{"formula": "hexagonal CaPd5", "sg": "P6/mmm, hexagonal", "xc": "DFT-LDA", "DOS near E_F (about ±0.4 eV) [states/eV per atom]": 0.812}
{"formula": "Cu6SeS5", "sg": "P3m1", "case": "neutral Cu vacancy (site 1 of 6), 36-atom cell", "xc": "r2SCAN meta-GGA", "DOS near E_F (about ±0.4 eV) [states/eV per atom]": 0.371}
{"formula": "monoclinic NbWSi4", "sg": "C2/m, monoclinic", "xc": "r2SCAN meta-GGA", "DOS near E_F (about ±0.4 eV) [states/eV per atom]": 0.244}
{"formula": "trigonal Ge2SbGaTe5", "sg": "P3m1, trigonal", "case": "point defect Pb_Sb, 1 in 4", "xc": "rev-vdW-DF2", "DOS near E_F (about ±0.4 eV) [states/eV per atom]": 0.347}
{"formula": "tetragonal IrO2 (iridium oxide)", "sg": "P4_2/mnm, tetragonal", "xc": "optB88-vdW", "DOS near E_F (about ±0.4 eV) [states/eV per atom]": 0.488}
{"formula": "CuAl2-type chromium diantimonide", "case": "(101) face, 10.6 Å film", "xc": "GGA-PBEsol", "DOS near E_F (about ±0.4 eV) [states/eV per atom]": 0.809, "spin polarisation of the electronic states near the Fermi level [%]": 22.69, "maximum local spin moment [μB]": 2.730}
{"formula": "monoclinic Ti3IrSi4", "sg": "Pm, monoclinic", "xc": "GGA-PBEsol", "DOS near E_F (about ±0.4 eV) [states/eV per atom]": 0.570}
{"formula": "rhombohedral TlAuP2", "sg": "R3m, rhombohedral", "case": "neutral point defect P_Tl, 28-atom cell", "xc": "GGA-PBEsol", "DOS near E_F (about ±0.4 eV) [states/eV per atom]": 0.500}
{"formula": "trigonal TaWS2Se2", "sg": "P3m1, trigonal", "xc": "PBE+rVV10L", "DOS near E_F (about ±0.4 eV) [states/eV per atom]": 0.354}
{"formula": "rhombohedral Si3C", "sg": "R-3m, rhombohedral", "case": "neutral point defect v_Si (next to 3 C), 32-atom cell", "xc": "DFT-LDA", "DOS near E_F (about ±0.4 eV) [states/eV per atom]": 0.236}
{"formula": "KHg2", "sg": "Imma", "case": "neutral Hg interstitial, 24-atom cell", "xc": "r2SCAN meta-GGA", "DOS near E_F (about ±0.4 eV) [states/eV per atom]": 0.440}
{"formula": "rhombohedral Hf4CN3", "sg": "R-3m, rhombohedral", "case": "neutral point defect v_Hf (next to 3 C and 3 N), 32-atom cell", "xc": "r2SCAN meta-GGA", "DOS near E_F (about ±0.4 eV) [states/eV per atom]": 0.226}
{"formula": "rhombohedral Li2Si", "sg": "R-3m, rhombohedral", "case": "neutral point defect v_Si, 24-atom cell", "xc": "r2SCAN meta-GGA", "DOS near E_F (about ±0.4 eV) [states/eV per atom]": 0.251}
{"formula": "TaMoSe3Te", "sg": "P3m1", "xc": "rev-vdW-DF2", "remark": "doubtful", "DOS near E_F (about ±0.4 eV) [states/eV per atom]": 0.446}
{"formula": "L12 Cu3Au", "sg": "Pm-3m", "case": "neutral Au-on-Cu antisite, 32-atom cell", "xc": "vdW-DF-cx", "DOS near E_F (about ±0.4 eV) [states/eV per atom]": 0.291}
{"formula": "orthorhombic CrMnO4", "sg": "Cmmm, orthorhombic", "xc": "GGA-PBE", "DOS near E_F (about ±0.4 eV) [states/eV per atom]": 0.352, "spin polarisation of the electronic states near the Fermi level [%]": -70.75, "maximum local spin moment [μB]": 2.487}
{"formula": "AlB2-type HfB2", "sg": "P6/mmm", "case": "neutral B vacancy, 24-atom cell", "xc": "GGA-PBE", "DOS near E_F (about ±0.4 eV) [states/eV per atom]": 0.242}
{"formula": "tetragonal AgIr", "sg": "P4/mmm, tetragonal", "xc": "r2SCAN meta-GGA", "DOS near E_F (about ±0.4 eV) [states/eV per atom]": 0.934, "spin polarisation of the electronic states near the Fermi level [%]": -30.98, "maximum local spin moment [μB]": 0.919}
{"formula": "monoclinic ordered MoSe0.75Te1.25", "sg": "Pm, monoclinic", "xc": "r2SCAN+D3(BJ)", "DOS near E_F (about ±0.4 eV) [states/eV per atom]": 0.284}
{"formula": "trigonal TiSnS3Te", "sg": "P3m1, trigonal", "case": "point defect P_S (site 3 of 3), under -0.5% of biaxial strain in the (0001) plane (on the ordered crystal's own axes), 8.33% P", "xc": "PBE+D3(BJ)", "DOS near E_F (about ±0.4 eV) [states/eV per atom]": 0.296}
{"formula": "TiN (titanium nitride)", "case": "point defect Mo_Ti, 1 in 16", "xc": "GGA-PBE", "DOS near E_F (about ±0.4 eV) [states/eV per atom]": 0.431}
{"formula": "RuB2", "sg": "Pmmn", "case": "neutral C interstitial, 24-atom cell", "xc": "GGA-PBEsol", "DOS near E_F (about ±0.4 eV) [states/eV per atom]": 0.261}
{"formula": "cubic V4ON3", "sg": "Pm-3m, cubic", "xc": "GGA-PBEsol", "DOS near E_F (about ±0.4 eV) [states/eV per atom]": 0.823}
{"formula": "hexagonal Si2CGe", "sg": "P6_3mc, hexagonal", "xc": "GFN1-xTB (tight binding)", "DOS near E_F (about ±0.4 eV) [states/eV per atom]": 0.077}
{"formula": "C11b Hf2Cu", "xc": "TPSS", "DOS near E_F (about ±0.4 eV) [states/eV per atom]": 0.548}
{"formula": "Cu3Al4", "sg": "C2/m", "case": "neutral Al-on-Cu antisite (next to 7 Al and 5 Cu), 35-atom cell", "xc": "r2SCAN meta-GGA", "DOS near E_F (about ±0.4 eV) [states/eV per atom]": 0.325}
{"formula": "NaCl-type lutetium bismuthide", "case": "point defect Hf_Lu, 25% Hf", "xc": "GGA-PBE", "DOS near E_F (about ±0.4 eV) [states/eV per atom]": 0.328}
{"formula": "trigonal SnGe6C", "sg": "P3m1, trigonal", "xc": "GFN1-xTB (tight binding)", "DOS near E_F (about ±0.4 eV) [states/eV per atom]": 0.187}
{"formula": "orthorhombic NbTi3O8", "sg": "Cmmm, orthorhombic", "xc": "GFN1-xTB (tight binding)", "DOS near E_F (about ±0.4 eV) [states/eV per atom]": 0.402}
{"formula": "FeB-type titanium monosilicide", "case": "point defect Mg_Ti, 25% Mg", "xc": "GGA-PBEsol", "DOS near E_F (about ±0.4 eV) [states/eV per atom]": 0.553}
{"formula": "orthorhombic Ta2WMoSe8", "sg": "Pmm2, orthorhombic", "case": "neutral point defect v_Se (next to 2 Ta and 1 W), 24-atom cell", "xc": "LAK", "DOS near E_F (about ±0.4 eV) [states/eV per atom]": 0.304}
{"formula": "Cu (copper)", "case": "point defect Al_Cu, 1 in 27", "xc": "GGA-PBEsol", "DOS near E_F (about ±0.4 eV) [states/eV per atom]": 0.277}